Crystal; Space group; Case; Theory; Remark; Result
GaBAs₂; P-4m2; (001)-plane biaxial strain: -2.4%; DFT-LDA; -; "ΔE vs. the undeformed cell 12.65 meV per atom; ⟨σ∥⟩ (tension positive) -4.966 GPa"
cubic BAs; -; (110)-plane biaxial strain: -1.2%; AM05; -; "ΔE vs. the undeformed cell 4.537 meV per atom; ⟨σ∥⟩ (tension positive) -4.465 GPa"
C; R-3m; (0001)-plane biaxial strain: -1.5%; optB88-vdW; -; "ΔE vs. the undeformed cell 15.57 meV per atom; ⟨σ∥⟩ (tension positive) -19.16 GPa"
MgZnO₂; P4/mmm; +2.4% (110) biaxial strain, out-of-plane dimension fixed; WC; -; "ΔE vs. the undeformed cell 12.15 meV per atom; ⟨σ∥⟩ (tension positive) 7.884 GPa"
wurtzite ZnO; P6₃mc; +2% [0001] uniaxial strain, lateral dimensions fixed; PBEsol+D3; -; "ΔE vs. the undeformed cell 2.898 meV per atom; uniaxial tensile stress (negative in compression) 3.716 GPa"
zincblende CdTe; -; (001)-plane biaxial strain: +1.5%; DFT (r2SCAN); -; "ΔE vs. the undeformed cell 1.687 meV per atom; ⟨σ∥⟩ (tension positive) 0.564 GPa"
argutite (GeO₂); -; (100)-plane biaxial strain: +4.5%; DFT-LDA; -; "ΔE vs. the undeformed cell 41.20 meV per atom; ⟨σ∥⟩ (tension positive) 15.47 GPa"
Pt2Al3; P-3m1; +1.5% biaxial strain in the (0001) plane; MACE-MPA-0 (machine-learned potential); -; "ΔE vs. the undeformed cell 5.659 meV per atom; ⟨σ∥⟩ (tension positive) 3.674 GPa"
rocksalt CaSe; Fm-3m; (001)-plane biaxial strain: +1.2%; DFT-LDA; -; "ΔE vs. the undeformed cell 3.057 meV per atom; ⟨σ∥⟩ (tension positive) 1.605 GPa"
cubic antiperovskite Ca₃NSb; -; +1.6% [001] uniaxial strain, lateral dimensions fixed; PET-OMAD-S (machine-learned potential); -; "ΔE vs. the undeformed cell 2.229 meV per atom; uniaxial tensile stress (negative in compression) 1.974 GPa"
ScAuGe; P6₃mc; (0001)-plane biaxial strain: +0.5%; DFT (PBEsol); -; "ΔE vs. the undeformed cell 0.775 meV per atom; ⟨σ∥⟩ (tension positive) 1.355 GPa"
antifluorite K₂S; -; uniaxial strain ε = +2% along [111]; DFT (PBE); -; "ΔE vs. the undeformed cell 0.962 meV per atom; uniaxial tensile stress (negative in compression) 0.412 GPa"
B₂NAs; P-4m2; (001)-plane biaxial strain: +1%; PET-OMat-S (machine-learned potential); -; "ΔE vs. the undeformed cell 2.756 meV per atom; ⟨σ∥⟩ (tension positive) 4.535 GPa"
Ba₂N; R-3m; (0001)-plane biaxial strain: +3%; DFT (PBEsol); doubtful; ΔE vs. the undeformed cell 10.88 meV per atom
NiSi₃P₄; I-42m; +2% (001) biaxial strain, out-of-plane dimension fixed; DFT-LDA; -; "ΔE vs. the undeformed cell 10.37 meV per atom; ⟨σ∥⟩ (tension positive) 4.728 GPa"
3C-SiC; F-43m; -3% uniaxial strain along [001], other dimensions held; Tersoff (force field); -; "ΔE vs. the undeformed cell 11.44 meV per atom; uniaxial tensile stress (negative in compression) -11.93 GPa"
ceria (CeO2); Fm-3m; +2.25% biaxial strain in the (001) plane, other dimensions held; PET-OMat-S+D3(BJ) (machine-learned potential); -; "ΔE vs. the undeformed cell 17.73 meV per atom; ⟨σ∥⟩ (tension positive) 9.005 GPa"
SiSn; P-6m2; (0001)-plane biaxial strain: +0.75%; PET-OMat-S (machine-learned potential); -; "ΔE vs. the undeformed cell 1.236 meV per atom; ⟨σ∥⟩ (tension positive) 0.943 GPa"
zinc-blende AlAs; F-43m; +0.8% biaxial strain in the (111) plane; PET-MAD-S 1.6 (machine-learned potential); -; "ΔE vs. the undeformed cell 1.470 meV per atom; ⟨σ∥⟩ (tension positive) 1.242 GPa"
NaMgAs; P4/nmm; +2% (001) biaxial strain, out-of-plane dimension fixed; DFT (PBEsol); -; "ΔE vs. the undeformed cell 3.933 meV per atom; ⟨σ∥⟩ (tension positive) 1.549 GPa"
BN; F-43m; -3% biaxial strain in the (110) plane; PET-MAD-S 1.6 (machine-learned potential); -; "ΔE vs. the undeformed cell 34.13 meV per atom; ⟨σ∥⟩ (tension positive) -32.77 GPa"
rocksalt LaS; -; (001)-plane biaxial strain: -2.4%; PET-OMat-S (machine-learned potential); -; "ΔE vs. the undeformed cell 19.75 meV per atom; ⟨σ∥⟩ (tension positive) -5.603 GPa"
zincblende ZnSe; -; (111)-plane biaxial strain: +2%; AM05; -; "ΔE vs. the undeformed cell 6.616 meV per atom; ⟨σ∥⟩ (tension positive) 2.416 GPa"
hexagonal diamond Si; P63/mmc; +3% biaxial strain in the (0001) plane, other dimensions held; PET-OMAD-S (machine-learned potential); -; "ΔE vs. the undeformed cell 22.64 meV per atom; ⟨σ∥⟩ (tension positive) 5.814 GPa"